DFT results

Within r2SCAN, Zr2W3C5 [P63/mmc] is found to have a calculated density of 11.81 g/cc, an atomization energy per atom of 7.74 eV atom⁻¹ and a DOS at the Fermi level of 0.137 per eV per atom. Within r2SCAN, AgSnF6 [P21/c] is found to have a theoretical bandgap of 0.90 eV. Ba2RhSb2 [Ibam] was studied in r²SCAN+rVV10, where its calculated density equals 5.95 g/cc, its energy relative to competing phases equals 162 meV/atom, its atomization energy per atom equals 4.06 eV atom⁻¹ and its DOS at the Fermi level equals 0.81 per eV per atom. Within r2SCAN, BiB2AsO6 [P1] is found to have a net spin moment of 0.00 Bohr magnetons per atom. Sr(ClO4)2 [C2/c] was studied in r²SCAN+rVV10, where its calculated density equals 3.50 g/cc and its atomization energy per atom equals 3.27 eV atom⁻¹. When Sr(ClO4)2 (phase not stated) is measured, the density is 3 g/cm³ (298 K). Within PBEsol, Ba2NiTaO6 [R-3m] (compare: mixture) is found to have a V0 (PBEsol) of 13.57 Å^3/atom, a PBEsol formation energy of -2.514 eV atom⁻¹ and a PBEsol max. site moment of 1.58 μB. Within r2SCAN, MnRuP [Pnma] is found to have a maximum local magnetic moment of 3.76 μB, a μ_0M_s of 0.00 T, a Fermi-level spin polarization magnitude of 0.0 % and a magnetic energy difference ΔE = E_other − EFM (lowest-energy other order) of -55 meV per magnetic atom. Within r²SCAN+D4, H4POCl [Cm] is found to have an average volume per atom of 13.8 Å^3/atom. BaNbO2N [P4mm] was studied in HSE06, where its theoretical Eg^dir equals 2.80 eV. Na2Re2BAs2 [I4/mmm] was studied in r2SCAN, where its enthalpy of formation equals -0.15 eV atom⁻¹. Within HSE06, LiCuS [R3] is found to have a theoretical bandgap of 2.84 eV. When LiCuS (phase not stated) is measured, the optical gap is 2.0 eV (indirect transition assumed, sputtered film, optical transmission and reflection). CaCu3Ir4O12 [Im-3] was studied in r2SCAN, where its average volume per atom equals 10.4 Å^3/atom. KCuTe [P63/mmc] was studied in DD-r²SCANH with spin-orbit coupling, where its theoretical bandgap equals 1.82 eV. antiperovskite Ti3InC [Pm-3m] was studied in PBE, where its average volume per atom equals 15.3 Å^3/atom. ThNi2Ge2 [I4/mmm] was studied in r2SCAN, where its incompressibility equals 145 GPa. Pm2O3 [P-3m1] (element: O) was studied in r2SCAN, where its average screening contribution to the O 1s shift equals 1.34 eV.